Q: What does vdW-DF-C09 give for Li substituting for Cu in BaCu2Si (R-3m) (1 in 16) (remark: doubtful: it includes the strain energy of another functional's geometry)?
A: The substitution energy E_sub is -0.01 eV.

Q: What does MS1 give for substitutional O on the N site (next to 2 Ti and 4 Zr) in monoclinic Zr3TiN4 (C2/m) (doped with 12.5% oxygen)?
A: The N(E) within ~0.4 eV of E_F is 0.352 states/eV per atom.

Task: estimate the optB88-vdW result for In substituting for Ga (2-fold site) in ScNiGa4 (P21/m) (1 in 16).
Answer: N(E) within ~0.4 eV of E_F 0.329 states/eV per atom

Task: estimate the PBEsol result for a (100)-oriented surface of orthorhombic CdHg2S3 (Imm2) (4.1-Å-thick slab).
Answer: calculated VBM–CBM gap 1.45 eV

Task: estimate the vdW-DF3-opt1 result for rhombohedral indium(I) sulfide (In2S) (R-3m).
Answer: N(E) within ~0.4 eV of E_F 0.331 states/eV per atom

Q: What does AM05 give for a neutral K vacancy (12-fold site) in rhombohedral potassium iodate (KIO3) (R3) (40-atom cell, chemical potentials of the pure elements) (remark: doubtful: it includes the strain energy of another functional's geometry)?
A: The formation enthalpy is 4.49 eV.

Task: estimate the vdW-DF-C09 result for orthorhombic Tl2LiAgIBrCl2 (Pmm2).
Answer: effective mass of electrons 0.75 m0

Task: estimate the r²SCAN result for orthorhombic Li2Sr2AsP (Pmc21).
Answer: E_form -1.17 eV per atom

Task: estimate the PBEsol result for trigonal SnGe3C2 (P3m1).
Answer: N(E) within ~0.4 eV of E_F 0.165 states/eV per atom

Q: What does r²SCAN give for a (101)-oriented surface of tetragonal Ca4SnP (P4/mmm) (4.1-Å-thick slab)?
A: The average nearest-neighbor distance is 3.044 Å, the film thickness (nucleus to nucleus) is 2.212 Å and the minimum atomic pair distance r_min is 2.978 Å.

Task: estimate the PET-OMAD-S (machine-learned potential) result for a neutral Al-on-Ta antisite (site 4 of 4) in trigonal Zr2Ta2AlC3 (P3m1) (48-atom cell, chemical potentials of the pure elements).
Answer: formation enthalpy 2.32 eV

Q: What does r2SCAN+D3(BJ)-ATM give for a (001)-oriented surface of monoclinic Zr3Zn4In2 (C2/m) (14.7-Å-thick slab)?
A: The calculated VBM–CBM gap is 0.00 eV.